Calculated properties

Compound; Symmetry; Functional; Result
CoAl2; I4/mmm; HSE06; calculated band gap 0.0 eV
CaLiBi; P4/nmm; PBEsol; Debye temperature from elastic constants 237.1 K